Experimentally, NaFeO2 (Pna21) has a density of 3.36 g/cm³ (β, orthorhombic, calculated from X-ray cell). r²SCAN gives β-NaFeO2 a density of 3.42 g/cm³ and a cohesive energy of 4.65 eV/atom.
r²SCAN predicts that TiMn4ZnGa2 (I41/amd) has a density of 6.89 g/cm³, a cohesive energy of 3.34 eV/atom and a states at Fermi level of 0.475 per eV per atom.
r²SCAN gives La6Al2CN (Fm-3m, No. 225) a density of 5.50 g/cm³, an energy above competing phases of 16 meV/atom, a cohesive energy of 4.90 eV/atom and a states at Fermi level of 0.49 per eV per atom.
r2SCAN+rVV10 predicts that tetragonal Rb2TeBr6 (I4/m, No. 87) has a density of 4.21 g/cm³, an energy above competing phases of -83 meV/atom and a cohesive energy of 2.64 eV/atom.
r²SCAN gives La3LuS6 (P21/c, No. 14) (spin-restricted) a density of 4.96 g/cm³ and a cohesive energy of 5.81 eV/atom.
r2SCAN+U gives HgVO3 (Pnma) a density of 8.97 g/cm³ and an energy above competing phases of 198 meV/atom.
r²SCAN predicts that CsCuF5 (C2/m) has a density of 3.84 g/cm³, an energy above competing phases of 16 meV/atom and a cohesive energy of 3.17 eV/atom.
In the lab, Nb5Si3 (I4/mcm) shows a density of 7.16 g/cm³. r²SCAN gives Nb5Si3 (I4/mcm, No. 140) a density of 7.07 g/cm³, an energy above competing phases of -61 meV/atom, a cohesive energy of 6.51 eV/atom and a states at Fermi level of 0.37 per eV per atom.
rev-vdW-DF2 predicts that Te2Br6 (C2/m, No. 12) has a density of 4.27 g/cm³, an energy above competing phases of 61 meV/atom and a states at Fermi level of 0.10 per eV per atom.
r²SCAN gives Ca2BiVO6 (Cmc21) a density of 4.93 g/cm³, an energy above competing phases of -40 meV/atom and a cohesive energy of 5.52 eV/atom.
GGA-PBE gives EuGa4 (I4/mmm) a density of 6.87 g/cm³, an energy above competing phases of -36 meV/atom, a cohesive energy of 2.93 eV/atom and a states at Fermi level of 0.32 per eV per atom.
r2SCAN+U gives Ni2(PO4)F (P-1) a density of 4.09 g/cm³ and an energy above competing phases of 96 meV/atom.